Relaxed structures from a DFT study of O on C's site at the Si core of the Frank partial of vacancy type in SiC (P63mc)

They can include metastable forms and reference structures, such as a clean host or a free molecule. Learned potentials proposed many of the starting structures, and made any amorphous part.

The defect in the dipole's cell (C359OSi360, charge -1, net moment 1 μB), relaxed in r2SCAN:
720
Lattice="15.9459 -19.0004 0.0069 16.0182 19.0004 0.1043 0 0 12.3107" pbc="T T T"
Si 21.266 -10.882 0.046
C 15.938 -9.076 0.033
Si 14.18 -8.368 0.027
Si 19.477 -8.43 0.047
C 14.198 -6.489 0.047
C 21.255 -8.993 0.053
Si 24.8 -8.034 0.071
C 19.487 -6.542 0.063
C 24.802 -6.162 0.072
Si 15.985 -5.929 0.06
Si 21.243 -5.855 0.068
C 16.034 -4.059 0.087
C 21.263 -3.988 0.08
C 10.711 -3.709 0.062
Si 17.799 -3.434 0.086
Si 12.551 -3.337 0.091
Si 23.004 -3.29 0.078
C 17.873 -1.564 0.105
C 23.18 -1.386 0.08
Si 16.134 -0.934 0.125
Si 21.354 -0.898 0.091
C 16.112 0.931 0.14
C 21.226 0.92 0.123
Si 19.513 1.547 0.127
C 8.986 2.864 0.116
C 14.289 3.41 0.141
C 19.485 3.421 0.113
Si 10.732 3.746 0.144
Si 21.25 3.972 0.104
Si 16.029 4.056 0.123
C 10.688 5.605 0.11
Si 7.118 5.748 0.066
C 21.277 5.841 0.097
C 16.009 5.931 0.105
Si 12.458 6.376 0.109
Si 17.772 6.568 0.097
C 7.128 7.655 0.066
C 12.468 8.255 0.093
C 17.769 8.462 0.085
Si 10.66 8.685 0.087
Si 15.993 9.077 0.087
C 10.664 10.566 0.073
C 12.691 -1.511 0.164
Si 10.981 -0.87 0.221
Si 14.382 1.55 0.174
C 11.04 0.918 0.277
Si 9.221 1.022 0.389
Si 6.355 0.229 1.227
C 8 -3.32 1.41
Si 4.459 -2.308 1.43
C 4.494 -0.358 1.359
C 16.784 -16.755 1.492
C 18.619 -14.201 1.529
C 13.224 -14.055 1.524
Si 15.025 -13.498 1.529
C 9.731 -11.109 1.532
Si 13.284 -10.829 1.546
C 7.947 -8.392 1.511
Si 11.515 -8.151 1.545
C 6.167 -5.677 1.484
Si 7.972 -5.227 1.468
C 2.631 -2.904 1.463
Si 0.791 0.321 1.456
C 6.349 2.285 1.483
Si 2.664 2.877 1.483
Si 20.407 -13.518 1.552
C 15.04 -11.577 1.55
C 20.403 -11.587 1.577
Si 18.609 -10.995 1.565
C 18.601 -9.095 1.58
C 13.267 -8.935 1.559
C 23.927 -8.744 1.606
Si 16.832 -8.456 1.577
Si 22.122 -8.298 1.596
C 16.848 -6.567 1.596
C 22.124 -6.428 1.605
C 11.522 -6.267 1.558
Si 18.615 -5.932 1.603
Si 13.342 -5.833 1.587
Si 23.872 -5.691 1.609
C 18.651 -4.061 1.622
C 13.4 -3.983 1.626
C 23.856 -3.867 1.613
Si 15.186 -3.417 1.63
Si 20.403 -3.396 1.62
Si 9.819 -3.013 1.604
Si 25.496 -2.934 1.612
C 29.115 -2.936 1.605
C 20.495 -1.54 1.633
Si 24.266 -1.005 1.614
Si 18.732 -0.933 1.645
C 30.899 -0.309 1.588
O 25.517 0.228 1.614
Si 27.224 0.491 1.608
Si 22.217 1.449 1.649
C 27.334 2.469 1.615
Si 29.172 3.004 1.613
Si 8.037 3.307 1.63
C 22.106 3.322 1.637
Si 23.881 3.764 1.625
Si 18.637 4.054 1.649
C 8.029 5.218 1.617
C 23.934 5.624 1.624
C 18.639 5.932 1.637
Si 25.752 5.985 1.628
Si 9.777 6.099 1.642
Si 15.126 6.536 1.643
Si 20.417 6.501 1.63
C 9.798 7.983 1.627
Si 7.983 8.378 1.607
C 15.123 8.423 1.629
C 20.418 8.387 1.621
Si 23.995 8.715 1.623
Si 13.33 8.942 1.629
Si 18.657 9.073 1.622
C 13.32 10.842 1.615
C 18.644 10.974 1.611
Si 11.511 11.303 1.611
Si 22.205 11.41 1.608
Si 16.86 11.631 1.611
C 11.498 13.218 1.605
C 16.844 13.554 1.599
Si 13.22 14.088 1.603
Si 18.641 14.171 1.589
Si 14.975 16.752 1.588
C 15.277 -1.553 1.665
Si 13.551 -0.915 1.7
C 13.562 0.927 1.727
C 18.66 0.927 1.657
Si 16.94 1.562 1.675
C 11.676 3.322 1.693
C 16.887 3.44 1.662
Si 13.408 3.99 1.678
C 13.37 5.842 1.651
C 9.95 -1.18 1.79
Si 11.825 1.507 1.789
C 8.764 -0.071 2.039
C 7.283 -0.563 2.61
Si 7.182 -2.513 2.904
Si 3.567 0.304 2.933
C 14.04 -16.698 3.042
Si 15.872 -16.101 3.038
Si 8.849 -7.854 3.049
C 8.834 -5.952 3.025
Si 5.315 -4.95 3.017
C 5.348 -3.005 2.978
C 1.722 -0.326 2.98
C 3.587 2.236 3.012
Si 5.404 2.908 3.032
C 15.914 -14.176 3.063
Si 17.712 -13.557 3.071
Si 12.376 -13.31 3.066
C 17.718 -11.637 3.097
C 12.383 -11.392 3.082
Si 15.942 -10.972 3.092
Si 21.266 -10.882 3.123
Si 10.637 -10.576 3.072
C 15.938 -9.076 3.109
C 21.255 -8.993 3.129
C 10.602 -8.681 3.077
Si 14.18 -8.368 3.103
Si 19.477 -8.43 3.124
Si 24.8 -8.033 3.146
C 14.198 -6.489 3.124
C 19.487 -6.542 3.14
C 24.802 -6.162 3.146
Si 15.985 -5.929 3.137
Si 21.243 -5.854 3.145
Si 10.663 -5.574 3.096
Si 26.522 -5.256 3.149
C 10.711 -3.709 3.14
Si 23.004 -3.289 3.149
C 26.495 -3.328 3.148
Si 28.164 -2.337 3.147
C 28.069 -0.279 3.143
Si 29.968 0.35 3.134
C 5.384 4.872 3.083
Si 7.118 5.748 3.144
C 7.128 7.655 3.143
C 10.664 10.566 3.15
C 21.306 10.843 3.149
Si 19.541 11.583 3.147
C 14.15 13.493 3.143
C 19.531 13.505 3.131
Si 15.931 14.186 3.137
C 15.908 16.115 3.125
Si 17.73 16.749 3.106
C 16.034 -4.059 3.164
C 21.264 -3.988 3.156
Si 17.799 -3.435 3.164
Si 12.551 -3.337 3.168
C 17.873 -1.564 3.184
C 12.691 -1.511 3.242
C 23.181 -1.384 3.154
Si 16.134 -0.934 3.203
Si 21.354 -0.897 3.174
C 16.112 0.93 3.222
C 21.226 0.921 3.174
Si 19.514 1.547 3.183
C 8.986 2.864 3.194
C 24.692 3.084 3.182
Si 26.527 3.291 3.169
C 14.289 3.41 3.219
C 19.485 3.421 3.184
Si 10.732 3.746 3.222
Si 21.251 3.97 3.174
Si 16.029 4.056 3.202
C 26.599 5.227 3.164
C 10.688 5.605 3.188
C 21.277 5.84 3.164
C 16.009 5.931 3.184
Si 23.077 6.316 3.162
Si 12.458 6.376 3.187
Si 17.772 6.568 3.175
C 23.078 8.197 3.16
C 12.468 8.255 3.171
C 17.769 8.462 3.163
Si 10.66 8.685 3.164
Si 21.324 8.949 3.158
Si 15.993 9.077 3.165
C 15.976 10.98 3.152
Si 14.176 11.553 3.152
Si 10.981 -0.87 3.298
Si 14.382 1.55 3.255
C 11.04 0.918 3.355
Si 9.221 1.022 3.467
Si 24.192 1.335 3.478
Si 6.354 0.229 4.305
C 4.493 -0.358 4.436
Si 7.972 -5.227 4.546
C 8 -3.32 4.487
C 2.631 -2.903 4.54
Si 4.459 -2.307 4.508
Si 0.791 0.322 4.533
C 16.784 -16.754 4.569
C 18.619 -14.2 4.606
C 13.236 -14.04 4.601
Si 15.032 -13.49 4.606
Si 20.407 -13.517 4.629
C 15.044 -11.571 4.628
C 9.734 -11.102 4.609
Si 18.609 -10.995 4.642
Si 13.287 -10.825 4.622
C 13.268 -8.932 4.635
C 7.947 -8.39 4.588
Si 11.515 -8.15 4.622
C 11.521 -6.267 4.635
C 6.167 -5.676 4.562
C 6.348 2.285 4.561
Si 2.664 2.877 4.56
C 20.403 -11.587 4.653
C 18.601 -9.095 4.657
C 23.927 -8.745 4.683
Si 16.832 -8.456 4.653
Si 22.12 -8.301 4.673
C 16.847 -6.567 4.673
C 22.121 -6.434 4.683
Si 18.614 -5.933 4.681
Si 13.342 -5.833 4.665
Si 23.867 -5.702 4.685
C 18.651 -4.063 4.699
C 13.4 -3.983 4.703
C 23.847 -3.882 4.689
Si 15.186 -3.417 4.708
Si 20.403 -3.399 4.698
Si 9.819 -3.013 4.682
Si 25.5 -2.967 4.692
C 29.116 -2.936 4.683
C 15.277 -1.554 4.743
C 20.495 -1.543 4.711
Si 24.233 -1.091 4.714
Si 18.736 -0.931 4.722
C 30.902 -0.309 4.665
C 25.288 0.456 4.723
Si 27.185 0.533 4.691
C 18.681 0.931 4.735
Si 22.136 1.514 4.717
C 27.373 2.517 4.697
Si 29.188 3.023 4.692
Si 8.037 3.307 4.708
C 16.891 3.439 4.74
C 22.08 3.375 4.723
Si 23.871 3.805 4.726
Si 18.642 4.051 4.726
C 8.029 5.218 4.695
C 23.933 5.652 4.707
C 13.37 5.842 4.729
C 18.641 5.93 4.714
Si 25.756 5.995 4.706
Si 9.777 6.099 4.719
Si 15.126 6.536 4.721
Si 20.419 6.498 4.707
C 9.798 7.983 4.705
Si 7.983 8.377 4.685
C 15.123 8.423 4.707
C 20.419 8.386 4.698
Si 23.995 8.717 4.7
Si 13.33 8.943 4.707
Si 18.658 9.073 4.699
C 13.32 10.842 4.693
C 18.644 10.974 4.688
Si 11.511 11.303 4.688
Si 22.204 11.411 4.686
Si 16.86 11.631 4.689
C 11.497 13.218 4.682
C 16.844 13.554 4.677
Si 13.22 14.089 4.681
Si 18.641 14.171 4.667
Si 14.976 16.753 4.666
Si 13.551 -0.915 4.778
C 13.562 0.926 4.806
Si 16.951 1.561 4.753
C 11.676 3.321 4.771
Si 13.408 3.99 4.756
C 9.95 -1.18 4.868
Si 11.825 1.506 4.868
C 8.763 -0.071 5.117
C 7.283 -0.563 5.687
Si 7.182 -2.513 5.982
Si 3.566 0.304 6.011
C 14.048 -16.693 6.12
Si 15.875 -16.099 6.116
C 15.917 -14.173 6.14
Si 17.714 -13.556 6.149
Si 12.386 -13.296 6.144
Si 10.64 -10.572 6.15
Si 8.849 -7.852 6.126
C 8.834 -5.951 6.102
Si 5.315 -4.95 6.094
C 5.348 -3.004 6.056
C 1.721 -0.326 6.058
C 3.587 2.237 6.089
Si 5.404 2.908 6.109
C 17.72 -11.636 6.175
C 12.389 -11.382 6.16
Si 15.945 -10.969 6.171
Si 21.266 -10.883 6.201
C 15.938 -9.074 6.187
C 21.254 -8.995 6.207
C 10.603 -8.678 6.155
Si 14.18 -8.367 6.181
Si 19.475 -8.432 6.202
Si 24.8 -8.036 6.224
C 14.198 -6.488 6.201
C 19.483 -6.546 6.218
C 24.802 -6.166 6.224
Si 15.985 -5.929 6.215
Si 21.239 -5.861 6.223
Si 10.663 -5.574 6.174
Si 26.523 -5.259 6.228
C 16.034 -4.059 6.242
C 21.256 -3.999 6.235
C 10.711 -3.709 6.217
Si 17.799 -3.435 6.241
Si 12.551 -3.337 6.246
Si 22.994 -3.31 6.233
C 26.498 -3.332 6.229
Si 28.165 -2.328 6.222
C 23.156 -1.423 6.239
C 28.085 -0.272 6.215
Si 29.966 0.352 6.209
C 24.716 3.107 6.245
Si 26.546 3.325 6.239
C 5.384 4.872 6.161
C 26.611 5.253 6.243
Si 7.118 5.747 6.221
Si 23.074 6.329 6.245
C 7.129 7.655 6.221
C 23.077 8.206 6.24
C 12.469 8.254 6.249
C 17.769 8.463 6.24
Si 10.661 8.684 6.242
Si 21.322 8.952 6.236
Si 15.993 9.077 6.242
C 10.664 10.565 6.228
C 21.305 10.845 6.226
C 15.976 10.981 6.23
Si 14.176 11.553 6.23
Si 19.54 11.584 6.224
C 14.15 13.493 6.221
C 19.53 13.505 6.209
Si 15.931 14.187 6.215
C 15.908 16.115 6.203
Si 17.73 16.749 6.184
C 17.874 -1.564 6.261
C 12.691 -1.511 6.32
Si 16.135 -0.934 6.28
Si 21.358 -0.901 6.25
C 16.117 0.93 6.298
C 21.259 0.92 6.27
Si 24.469 1.263 6.29
Si 14.385 1.55 6.331
Si 19.533 1.547 6.273
C 8.986 2.864 6.271
C 14.289 3.41 6.296
C 19.486 3.421 6.267
Si 10.732 3.746 6.3
Si 21.247 3.982 6.264
Si 16.03 4.056 6.278
C 10.688 5.605 6.265
C 16.009 5.93 6.261
C 21.275 5.85 6.251
Si 12.458 6.376 6.265
Si 17.772 6.568 6.252
Si 10.981 -0.87 6.376
C 11.04 0.918 6.433
Si 9.221 1.022 6.545
Si 6.354 0.229 7.383
C 4.493 -0.358 7.514
C 16.786 -16.754 7.648
C 6.167 -5.676 7.64
Si 7.972 -5.227 7.624
C 8 -3.32 7.565
C 2.63 -2.903 7.618
Si 4.458 -2.307 7.586
Si 0.79 0.322 7.612
C 6.348 2.285 7.638
Si 2.665 2.877 7.638
C 18.62 -14.2 7.684
C 13.241 -14.035 7.679
Si 15.035 -13.487 7.684
Si 20.407 -13.517 7.707
C 15.047 -11.569 7.706
C 20.404 -11.587 7.732
C 9.735 -11.096 7.687
Si 18.61 -10.995 7.721
Si 13.289 -10.822 7.701
C 18.6 -9.096 7.736
C 13.269 -8.929 7.714
Si 16.832 -8.456 7.732
C 7.947 -8.387 7.666
Si 11.515 -8.149 7.7
C 11.521 -6.266 7.714
Si 13.342 -5.833 7.743
C 30.901 -0.308 7.744
Si 18.641 14.172 7.745
Si 14.975 16.755 7.743
C 23.927 -8.745 7.761
Si 22.12 -8.303 7.751
C 16.846 -6.567 7.752
C 22.12 -6.437 7.761
Si 18.613 -5.934 7.759
Si 23.868 -5.706 7.764
C 18.649 -4.063 7.777
C 13.4 -3.983 7.781
C 23.848 -3.891 7.768
Si 15.186 -3.417 7.785
Si 20.401 -3.399 7.775
Si 9.819 -3.013 7.76
Si 25.494 -2.961 7.767
C 29.116 -2.934 7.76
C 15.278 -1.554 7.821
C 20.491 -1.542 7.788
Si 24.232 -1.075 7.77
Si 18.735 -0.933 7.8
C 25.337 0.447 7.762
Si 27.212 0.527 7.761
C 18.683 0.928 7.812
Si 22.244 1.484 7.804
Si 16.954 1.562 7.83
C 27.381 2.526 7.77
Si 29.192 3.027 7.768
Si 8.037 3.307 7.785
C 11.676 3.321 7.849
C 16.889 3.439 7.818
C 22.102 3.354 7.793
Si 23.885 3.8 7.779
Si 13.408 3.99 7.833
Si 18.638 4.052 7.804
C 8.029 5.218 7.772
C 23.937 5.653 7.779
C 13.371 5.842 7.806
C 18.639 5.932 7.792
Si 25.758 6.003 7.783
Si 9.777 6.098 7.797
Si 15.126 6.536 7.798
Si 20.415 6.507 7.785
C 9.798 7.982 7.783
Si 7.984 8.377 7.763
C 15.124 8.423 7.784
C 20.417 8.392 7.776
Si 23.996 8.722 7.778
Si 13.33 8.942 7.784
Si 18.657 9.075 7.777
C 13.32 10.842 7.771
C 18.643 10.975 7.766
Si 11.512 11.302 7.766
Si 22.204 11.412 7.764
Si 16.86 11.632 7.766
C 11.498 13.216 7.76
C 16.844 13.554 7.755
Si 13.219 14.09 7.759
C 9.95 -1.18 7.945
Si 13.551 -0.915 7.855
C 13.563 0.926 7.882
Si 11.826 1.506 7.945
C 8.763 -0.071 8.194
C 7.283 -0.563 8.765
C 5.348 -3.005 9.134
Si 7.182 -2.513 9.06
C 1.721 -0.326 9.137
Si 3.566 0.304 9.089
C 14.048 -16.693 9.198
Si 15.875 -16.099 9.194
C 15.917 -14.173 9.219
Si 17.714 -13.556 9.228
Si 12.385 -13.297 9.22
C 12.389 -11.382 9.236
Si 15.945 -10.969 9.249
Si 10.639 -10.572 9.229
C 10.603 -8.679 9.235
Si 8.849 -7.852 9.205
C 8.834 -5.951 9.181
Si 5.315 -4.95 9.172
Si 24.471 1.262 9.229
C 3.587 2.237 9.168
Si 5.404 2.908 9.188
C 5.384 4.872 9.239
C 17.72 -11.636 9.254
Si 21.266 -10.883 9.279
C 15.938 -9.074 9.266
C 21.254 -8.995 9.286
Si 14.18 -8.367 9.26
Si 19.475 -8.432 9.28
Si 24.8 -8.036 9.303
C 14.198 -6.489 9.28
C 19.483 -6.546 9.296
C 24.802 -6.166 9.305
Si 15.985 -5.929 9.293
Si 21.239 -5.861 9.3
Si 10.663 -5.574 9.252
Si 26.523 -5.259 9.305
C 16.034 -4.059 9.32
C 21.256 -3.999 9.311
C 10.711 -3.709 9.295
Si 17.799 -3.435 9.319
Si 12.551 -3.337 9.324
Si 22.994 -3.31 9.306
C 26.498 -3.333 9.304
Si 28.165 -2.328 9.3
C 17.874 -1.563 9.34
C 23.156 -1.423 9.306
Si 21.358 -0.901 9.326
C 28.084 -0.272 9.302
Si 29.966 0.352 9.29
C 21.257 0.921 9.336
Si 19.532 1.547 9.347
C 8.986 2.864 9.349
C 24.714 3.105 9.309
Si 26.545 3.324 9.309
C 19.485 3.422 9.34
Si 21.246 3.983 9.322
C 26.61 5.252 9.32
C 10.688 5.605 9.343
Si 7.118 5.747 9.3
C 16.009 5.93 9.339
C 21.275 5.851 9.321
Si 23.075 6.328 9.315
Si 12.458 6.376 9.342
Si 17.772 6.568 9.33
C 7.129 7.655 9.299
C 23.078 8.205 9.316
C 12.469 8.254 9.326
C 17.769 8.463 9.319
Si 10.661 8.684 9.32
Si 21.322 8.952 9.314
Si 15.993 9.077 9.32
C 10.664 10.565 9.306
C 21.305 10.845 9.305
C 15.976 10.981 9.308
Si 14.176 11.553 9.307
Si 19.54 11.584 9.302
C 14.15 13.493 9.298
C 19.53 13.505 9.286
Si 15.931 14.187 9.292
C 15.907 16.115 9.281
Si 17.73 16.749 9.262
C 12.691 -1.511 9.397
Si 16.135 -0.934 9.358
C 16.117 0.93 9.374
Si 14.385 1.55 9.408
C 14.29 3.41 9.375
Si 10.732 3.746 9.377
Si 16.03 4.056 9.357
Si 10.981 -0.87 9.453
C 11.04 0.918 9.509
Si 9.221 1.022 9.622
Si 6.354 0.229 10.46
C 8 -3.32 10.643
C 4.493 -0.358 10.592
C 16.784 -16.754 10.727
C 7.947 -8.39 10.744
C 6.167 -5.676 10.718
Si 7.972 -5.227 10.702
C 2.631 -2.903 10.696
Si 4.459 -2.307 10.663
Si 0.791 0.322 10.69
C 6.348 2.285 10.716
Si 2.664 2.877 10.717
C 18.619 -14.201 10.763
C 13.236 -14.041 10.756
Si 15.031 -13.49 10.762
Si 20.407 -13.517 10.786
C 15.044 -11.571 10.783
C 20.403 -11.587 10.81
C 9.734 -11.103 10.765
Si 18.609 -10.995 10.799
Si 13.287 -10.826 10.78
C 18.601 -9.095 10.814
C 13.268 -8.932 10.793
C 23.927 -8.745 10.84
Si 16.832 -8.456 10.811
Si 22.12 -8.301 10.829
Si 11.515 -8.15 10.779
C 16.847 -6.567 10.83
C 22.121 -6.434 10.839
C 11.521 -6.267 10.792
Si 18.614 -5.933 10.837
Si 13.342 -5.833 10.821
Si 23.868 -5.702 10.843
C 23.846 -3.883 10.848
Si 9.819 -3.013 10.837
Si 25.499 -2.968 10.842
C 29.116 -2.936 10.838
Si 24.232 -1.093 10.826
C 30.901 -0.309 10.822
C 25.282 0.457 10.802
Si 27.182 0.533 10.832
C 27.372 2.516 10.844
Si 29.187 3.022 10.843
Si 23.869 3.801 10.835
Si 7.983 8.377 10.841
C 13.32 10.842 10.848
C 18.644 10.974 10.844
Si 11.511 11.303 10.844
Si 22.204 11.411 10.842
Si 16.86 11.631 10.844
C 11.497 13.218 10.839
C 16.844 13.554 10.832
Si 13.22 14.089 10.836
Si 18.641 14.171 10.822
Si 14.975 16.753 10.821
C 18.651 -4.063 10.855
C 13.4 -3.983 10.859
Si 15.185 -3.417 10.863
Si 20.403 -3.398 10.853
C 15.277 -1.554 10.898
C 20.495 -1.543 10.865
Si 13.551 -0.915 10.932
Si 18.735 -0.931 10.878
C 18.681 0.931 10.89
Si 22.122 1.518 10.89
Si 16.951 1.561 10.907
Si 8.037 3.307 10.863
C 11.676 3.321 10.926
C 16.891 3.439 10.896
C 22.076 3.377 10.863
Si 13.408 3.99 10.911
Si 18.642 4.051 10.882
C 8.029 5.218 10.85
C 23.932 5.649 10.852
C 13.37 5.842 10.884
C 18.64 5.93 10.87
Si 25.755 5.993 10.86
Si 9.777 6.099 10.875
Si 15.126 6.536 10.876
Si 20.419 6.498 10.864
C 9.798 7.983 10.861
C 15.123 8.423 10.862
C 20.419 8.386 10.855
Si 23.995 8.716 10.857
Si 13.33 8.942 10.862
Si 18.658 9.073 10.855
C 9.95 -1.18 11.023
C 13.561 0.926 10.959
Si 11.825 1.507 11.022
C 8.763 -0.071 11.272
C 7.283 -0.563 11.843
Si 7.182 -2.513 12.137
Si 24.195 1.328 12.064
Si 5.315 -4.95 12.25
C 5.348 -3.005 12.211
C 1.722 -0.327 12.214
Si 3.566 0.304 12.166
C 3.587 2.236 12.245
C 14.039 -16.698 12.276
Si 15.871 -16.101 12.272
C 15.913 -14.176 12.296
Si 17.712 -13.557 12.306
Si 12.375 -13.311 12.298
C 17.718 -11.637 12.331
C 12.383 -11.392 12.314
Si 15.942 -10.972 12.327
Si 10.637 -10.577 12.307
C 10.602 -8.682 12.312
Si 8.849 -7.854 12.282
C 8.835 -5.953 12.259
Si 10.663 -5.574 12.33
Si 5.404 2.908 12.265
C 5.384 4.872 12.317
Si 17.73 16.749 12.339
Si 26.522 -5.257 12.385
C 26.494 -3.328 12.385
Si 28.163 -2.337 12.376
C 28.065 -0.279 12.375
Si 29.966 0.35 12.365
C 24.69 3.078 12.374
Si 26.525 3.289 12.379
C 26.598 5.225 12.4
Si 23.077 6.316 12.398
C 23.078 8.196 12.395
Si 21.324 8.949 12.392
C 21.306 10.843 12.382
C 15.976 10.98 12.386
Si 14.176 11.553 12.385
Si 19.541 11.583 12.38
C 14.15 13.493 12.376
C 19.531 13.504 12.364
Si 15.931 14.186 12.37
C 15.907 16.115 12.358
